Computed values

## monoclinic hafnium(IV) oxide, pair made of a tantalum-on-hafnium substitution and a lutetium-on-hafnium substitution, q = 0
r2SCAN meta-GGA results
remark: such values missed their lab check
initial-state O 1s binding-energy shift from the perfect crystal (one atom 0.6 Å from the defect's centre): 0.26 eV
initial-state O 1s binding-energy shift from the perfect crystal (one atom 2.4 Å from the defect's centre, the lower in value of 2 sorts there): -0.29 eV
initial-state O 1s binding-energy shift from the perfect crystal (one atom 2.4 Å from the defect's centre, the higher in value of 2 sorts there): 0.32 eV
initial-state O 1s binding-energy shift from the perfect crystal (one atom 2.5 Å from the defect's centre): -0.30 eV
initial-state O 1s binding-energy shift from the perfect crystal (one atom 2.8 Å from the defect's centre): 0.58 eV
initial-state O 1s binding-energy shift from the perfect crystal (one atom 2.9 Å from the defect's centre, the lower in value of 2 sorts there): 0.15 eV

## hexagonal lanthanum sesquioxide [P-3m1, no. 164], pair made of a hydrogen interstitial defect and a silicon-on-lanthanum substitution, q = +2
r2SCAN meta-GGA results
remark: such values missed their lab check
initial-state O 1s binding-energy shift from the perfect crystal (mean over 2 atoms 3.7 Å from the defect's centre): 0.19 eV

## HfSiO<sub>4</sub> (hafnium(IV) silicate) [I4<sub>1</sub>/amd, no. 141], pair made of a nitrogen-on-oxygen substitution and a fluorine-on-oxygen substitution, q = 0
r2SCAN meta-GGA results
remark: such values missed their lab check
initial-state O 1s binding-energy shift from the perfect crystal (mean over 2 atoms 2.5 Å from the defect's centre): 0.06 eV
initial-state O 1s binding-energy shift from the perfect crystal (mean over 2 atoms 2.6 Å from the defect's centre): -0.03 eV
initial-state O 1s binding-energy shift from the perfect crystal (one atom 3.0 Å from the defect's centre): 0.06 eV
initial-state O 1s binding-energy shift from the perfect crystal (one atom 3.3 Å from the defect's centre): -0.02 eV
initial-state O 1s binding-energy shift from the perfect crystal (mean over 2 atoms 3.8 Å from the defect's centre): 0.08 eV
initial-state O 1s binding-energy shift from the perfect crystal (mean over 2 atoms 3.9 Å from the defect's centre): -0.10 eV

## hexagonal germanium(IV) oxide, pair made of a hydrogen interstitial defect and a hafnium-on-germanium substitution, q = +1
r2SCAN meta-GGA results
remark: such values missed their lab check
initial-state O 1s binding-energy shift from the perfect crystal (one atom 3.9 Å from the defect's centre): 0.56 eV
initial-state Ge 2p binding-energy shift from the perfect crystal (one atom 4.3 Å from the defect's centre): 0.75 eV